Calculated properties

Crystal, Symmetry, Theory, Superconducting transition temperature from anisotropic Eliashberg theory with the r2SCAN functional [K]
InNb3TiZr, No. 99, anisotropic Eliashberg theory in r²SCAN, 10.9
ThNd, No. 166, anisotropic Eliashberg theory in r²SCAN, 5.5
TlAg7Se, No. 129, anisotropic Eliashberg theory in r²SCAN, 0.1
ZrHfN2, No. 123, anisotropic Eliashberg theory in r²SCAN, 13.7
Ti4N3, No. 166, anisotropic Eliashberg theory in r²SCAN, 2.9
Al7GaZn4, No. 156, anisotropic Eliashberg theory in r²SCAN, 1.5
PbMoNb6Zr2, No. 123, anisotropic Eliashberg theory in r²SCAN, 8.7
ThTbSe2, No. 166, anisotropic Eliashberg theory in r²SCAN, 3.5
Mo2TaS6, No. 63, anisotropic Eliashberg theory in r²SCAN, 1.1
Zr2Se3, R-3, anisotropic Eliashberg theory in r²SCAN, 1.2
Ti2MgSc2Li2B12, No. 160, anisotropic Eliashberg theory in r²SCAN, 46.0
W2ScC3, No. 194, anisotropic Eliashberg theory in r²SCAN, 7.2